AlPtSc in Pnma, (100) face, terminated by Sc over Al; DFT (r2SCAN); tensile surface stress τ averaged over in-plane directions 1.1 N/m
C40 titanium disilicide, (10$\bar{1}$1) face, terminated by half a layer of Si over Si; DFT (r2SCAN); tensile surface stress τ averaged over in-plane directions 1.4 N/m
BaCaSiS4 in P21/m, (010) surface, ending in half a plane of S over BaCaSiS2; r2SCAN+rVV10; γ$_{surf}$ 0.47 J/m^2
MoCr$_2$Sr$_3$O$_9$ in P$\bar{3}$m1, (01$\bar{1}$1) face, terminated by Cr$_2$MoO$_6$ over Sr$_3$O$_3$, from the bulk band edges; hybrid DFT (HSE06); ionization potential (IP) 6.17 eV
MgAl$_2$O$_4$ (magnesium aluminum oxide) in Cmcm, Al monovacancy; r2SCAN with HSE06 band edges; number of unpaired spins in charge state -2 1; number of unpaired spins in charge state -3 0.00
MnFeB$_2$O$_6$ in P$\bar{1}$, (011) face, terminated by 2 O over MnFeB$_2$O$_2$, from the bulk band edges; hybrid DFT (HSE06); electron affinity (EA) 5.90 eV
Ba$_3$GeO in I4/mcm, (100) face, terminated by Ba over BaGeO; r2SCAN+rVV10 (remark: The ionisation energy lies outside the usual range, so it may be wrong); vertical relaxation of surface barium (negative towards the centre of the slab) -0.15 Å
Na3SbO4 in P2/c, (010) surface, ending in Na over Na and 2 O; DFT (r2SCAN); vertical relaxation of surface sodium (negative towards the centre of the slab) -0.33 Å
InGaZnO4 in P2/m, W on In's site next to interstitial H, an ordered alloy; hybrid DFT (HSE06); (3+/2+) defect level above the top of the valence band 2.42 eV; (3+/2+) defect level below the bottom of the conduction band 0.57 eV
TaLi$_7$O$_6$ in R3, Li self-interstitial; r2SCAN with HSE06 band edges (remark: further charges may be stable); number of unpaired spins in charge state +1 0.00; number of unpaired spins in charge state 0 1
InSiS$_3$ in P$\bar{3}$1m, (0001) face, terminated by 3 S over Si; r2SCAN+rVV10; work of cleavage 16.9 meV/Å^2; tensile surface stress τ averaged over in-plane directions 0.0 N/m
monoclinic zirconium oxide, Ti incorporated on the Zr sublattice next to Ca incorporated on the Zr sublattice; DFT (r2SCAN); (2−/3−) defect level above the top of the valence band 3.89 eV
In$_3$BiTe$_2$ in I4/mmm, (101) face, terminated by half a layer of Bi over In; r2SCAN+rVV10; workfunction 4.39 eV
Ta$_3$Ge in P4$_2$/n, (001) face, terminated by Ta (out of TaGe) over Ge (out of TaGe) and Ta; DFT (r2SCAN); tensile surface stress τ averaged over in-plane directions 2.0 N/m
C$_{17}$H$_9$Cl$_2$NO$_3$Pb in P$\bar{1}$, (100) face, terminated by Cl over H, from the bulk band edges; r2SCAN+rVV10; ionization potential (IP) 6.01 eV
Cu4SiP8 in I41/a, Ge on P's site, site 16f at 0.15 0.48 0.1, in the growth that favours it most; r2SCAN with HSE06 band edges; formation energy at the VBM for charge state 0 1.22 eV; formation energy at the VBM for charge state -1 1.38 eV